gaseous FeCpEt(CO)⁻, doublet, rearranged, anion of: carbonyl(cyclopentadienyl)(ethyl)iron; ωB97X-D3(BJ); minimum Fe-C distance 1.714 Å
gaseous FeCp(CO)2⁺, triplet, cation of: dicarbonyl(cyclopentadienyl)iron; ωB97X-D3(BJ); distance from the Fe centre to the nearest ligand C atom 1.915 Å; longest Fe–C distance from the central atom to a ligand 2.192 Å; bond angle ∠(C–Fe–C) 104 degrees; C–Fe–Cp bond angle 128 degrees
gaseous FeCpCl, name: chloro(cyclopentadienyl)iron; ωB97X-D3(BJ); distance from the Fe centre to the nearest ligand C atom 2.210 Å; longest Fe–C distance from the central atom to a ligand 2.295 Å; internuclear separation R(Fe–Cl) 2.164 Å; Cl–Fe–Cp bond angle 177 degrees
gaseous Fe(CO)4(NH3); PBE0-D3(BJ); min. d(Fe-C) (central atom–ligand) 1.755 Å; maximum Fe-C distance between the central atom and its ligands 1.786 Å; R(Fe-N), central atom-ligand 2.068 Å; intrinsic atomic orbital partial charge on the central iron 0.54 e; Bader charge of the central Fe atom 0.77 e
gaseous Fe(C6H6)(C4H6), C4H6: butadiene; PBE0-D3(BJ); min. d(Fe-C) (central atom–ligand) 1.989 Å; maximum Fe-C distance between the central atom and its ligands 2.081 Å; intrinsic atomic orbital partial charge on the central iron 0.75 e; Bader charge of the central Fe atom 0.76 e
gaseous Fe(allyl)2, name: bis(allyl)iron; ωB97X-D3(BJ); distance from the Fe centre to the nearest ligand C atom 2.021 Å; longest Fe–C distance from the central atom to a ligand 2.054 Å; allyl-Fe-allyl angle 172 degrees
gaseous FeCp2⁻, quartet, anion of: bis(cyclopentadienyl)iron; ωB97X-D3(BJ) (remark: the ion is at best metastable); distance from the Fe centre to the nearest ligand C atom 2.198 Å; longest Fe–C distance from the central atom to a ligand 2.535 Å; angle between the Fe–Cp centroid vectors 180 degrees
gaseous Fe(C2H4)(CO)4⁻, doublet, in loosely held pieces, anion of: tetracarbonyl(ethylene)iron; ωB97X-D3(BJ); minimum Fe-C distance 1.774 Å
gaseous Fe(CO)4(NCMe)⁻, doublet, in loosely held pieces, anion of: (acetonitrile)tetracarbonyliron; ωB97X-D3(BJ); minimum Fe-C distance 1.770 Å; internuclear separation R(Fe–N) 6.518 Å
gaseous Fe(CO)4(CNMe), CNMe: methyl isocyanide; PBE0-D3(BJ); min. d(Fe-C) (central atom–ligand) 1.779 Å; maximum Fe-C distance between the central atom and its ligands 1.844 Å; intrinsic atomic orbital partial charge on the central iron 0.53 e; Bader charge of the central Fe atom 0.73 e
gaseous Fe(C2H4)(CO)3⁻, doublet, anion of: tricarbonyl(ethylene)iron; ωB97X-D3(BJ); distance from the Fe centre to the nearest ligand C atom 1.771 Å; longest Fe–C distance from the central atom to a ligand 2.029 Å; smallest angle subtended at iron by two bonded carbon atoms 99 degrees; max. bond angle C-Fe-C 108 degrees; smallest C-Fe-C2H4 angle 106 degrees; largest C-Fe-C2H4 angle 120 degrees
gaseous FeCpI(CO)2; PBE0-D3(BJ); min. d(Fe-C) (central atom–ligand) 1.763 Å; maximum Fe-C distance between the central atom and its ligands 2.110 Å; R(Fe-I), central atom-ligand 2.588 Å; intrinsic atomic orbital partial charge on the central iron 0.67 e; Bader charge of the central Fe atom 0.80 e
gaseous FeCp(CO)2⁻, singlet, anion of: dicarbonyl(cyclopentadienyl)iron; ωB97X-D3(BJ); distance from the Fe centre to the nearest ligand C atom 1.722 Å; longest Fe–C distance from the central atom to a ligand 2.109 Å; bond angle ∠(C–Fe–C) 90 degrees; C–Fe–Cp bond angle 135 degrees